DFT results

compound & space group & system & method & remark & result \\
\hline
NbO2 & I41/a & -2.4% uniaxial strain along [001], other dimensions held & DFT-r2SCAN & - & energy relative to the unstrained structure 9.388 meV atom⁻¹; uniaxial stress (tension positive) -10.47 GPa \\
W3Ge2Si4 & Fmm2 & +1.6% biaxial strain in the (010) plane, other dimensions held & DFT-r2SCAN & - & energy relative to the unstrained structure 12.22 meV atom⁻¹; mean in-plane normal stress in the tension-positive convention 8.504 GPa \\
CuAu-ordered InGaSb2 & P-4m2 & +1% biaxial strain in the (001) plane & DFT-PBE & - & energy relative to the unstrained structure 1.240 meV atom⁻¹; mean in-plane normal stress in the tension-positive convention 0.572 GPa \\
monoclinic Al6Ga2P7N & #8 & +1.5% [001]/[010] shear strain & PET-OMat-S+D3(BJ) (machine-learned potential) & - & energy relative to the unstrained structure 0.542 meV atom⁻¹; τ_shear 0.612 GPa \\
LaCeO3 & P3m1 & +2.4% biaxial strain in the (0001) plane & CHGNet 0.3.0 (machine-learned potential) & - & energy relative to the unstrained structure 9.236 meV atom⁻¹; mean in-plane normal stress in the tension-positive convention 3.781 GPa \\
CsCl-type MnNi & - & +2.4% (110) biaxial strain, out-of-plane dimension fixed & MEAM (force field) & not the ground state & energy relative to the unstrained structure 13.46 meV atom⁻¹; mean in-plane normal stress in the tension-positive convention 7.210 GPa \\
monoclinic YScSi2O7 & #5 & -1% biaxial strain parallel to (001) & PET-OMAD-S (machine-learned potential) & - & energy relative to the unstrained structure 1.637 meV atom⁻¹; mean in-plane normal stress in the tension-positive convention -2.164 GPa \\
hexagonal Zr2Al3C4 & #194 & +3% [0001]/[11-20] shear strain & PET-MAD-S 1.6 (machine-learned potential) & - & energy relative to the unstrained structure 5.479 meV atom⁻¹; τ_shear 4.846 GPa \\
trigonal AgAlS2 & #156 & +2% strain along the [1-100] axis, no transverse cell relaxation & PET-MAD-S 1.6 (machine-learned potential) & - & energy relative to the unstrained structure 2.776 meV atom⁻¹; uniaxial stress (tension positive) 2.284 GPa \\
AlCu2InO4 & P-3m1 & -0.8% biaxial strain in the (0001) plane & PBE+D3(BJ) & - & energy relative to the unstrained structure 1.073 meV atom⁻¹; mean in-plane normal stress in the tension-positive convention -1.798 GPa \\
LiBr & - & 2D slab, +3.2% in-plane biaxial strain & PET-OMat-S (machine-learned potential) & - & energy relative to the unstrained structure 7.186 meV atom⁻¹; average in-plane stress σ2D (+ tensile, − compressive) 0.838 N/m \\
orthorhombic Ga3AlP4 & #25 & -3% strain along the [001] axis, no transverse cell relaxation & GFN1-xTB (tight binding) & - & energy relative to the unstrained structure 6.649 meV atom⁻¹; uniaxial stress (tension positive) -3.232 GPa \\
monoclinic Li2Ag3In3 & #8 & +3% (001) biaxial strain, out-of-plane dimension fixed & PET-OMAD-S (machine-learned potential) & - & energy relative to the unstrained structure 13.11 meV atom⁻¹; mean in-plane normal stress in the tension-positive convention 3.553 GPa \\
tetragonal RbKNb2O6 & #123 & uniaxially strained by +1.6% along [001] & DFT-PBEsol & - & energy relative to the unstrained structure 3.670 meV atom⁻¹; uniaxial stress (tension positive) 5.628 GPa \\
hexagonal Cd3B2Sn3C2 & #187 & -0.8% biaxial strain parallel to (0001) & DFT-PBE & - & energy relative to the unstrained structure 1.369 meV atom⁻¹; mean in-plane normal stress in the tension-positive convention -1.350 GPa \\
Fe2AlO4 spinel & #227 & +2.4% [001]/[110] shear strain & MACE-MPA-0 (machine-learned potential) & - & energy relative to the unstrained structure -3.564 meV atom⁻¹; τ_shear 0.278 GPa \\
cubic HfZrW4 & #216 & +4.5% (001) biaxial strain, out-of-plane dimension fixed & MACE-MPA-0 (machine-learned potential) & - & energy relative to the unstrained structure 108.4 meV atom⁻¹; mean in-plane normal stress in the tension-positive convention 18.50 GPa \\
trigonal Al3P2As & #156 & uniaxially strained by -1.5% along [1-100] & PET-OMAD-S (machine-learned potential) & - & energy relative to the unstrained structure 1.583 meV atom⁻¹; uniaxial stress (tension positive) -1.584 GPa \\
rhombohedral GeSi11C2 & #160 & +2.4% biaxial strain parallel to (0001) & PET-OMat-S (machine-learned potential) & - & energy relative to the unstrained structure 11.75 meV atom⁻¹; mean in-plane normal stress in the tension-positive convention 4.320 GPa \\
In2GaAlO6 & P-6m2 & +1.2% biaxial strain in the (0001) plane & DFT-PBEsol & - & energy relative to the unstrained structure 3.031 meV atom⁻¹; mean in-plane normal stress in the tension-positive convention 3.591 GPa \\
rhombohedral SnSi3 & #160 & uniaxially strained by -1.5% along [0001] & PBEsol0 & doubtful: it includes the strain energy of another functional's geometry & energy relative to the unstrained structure 2.354 meV atom⁻¹ \\
cubic Nb3Ir & #223 & +2.4% biaxial strain parallel to (001) & DFT-PBEsol & - & energy relative to the unstrained structure 27.24 meV atom⁻¹; mean in-plane normal stress in the tension-positive convention 10.94 GPa \\
orthorhombic MoO3 & #63 & +2% biaxial strain parallel to (010) & rev-vdW-DF2 & - & energy relative to the unstrained structure 12.34 meV atom⁻¹; mean in-plane normal stress in the tension-positive convention 7.914 GPa \\
monoclinic NaOH & P21/m & -1% biaxial strain in the (001) plane & DFT-r2SCAN & - & energy relative to the unstrained structure 0.749 meV atom⁻¹; mean in-plane normal stress in the tension-positive convention -1.187 GPa \\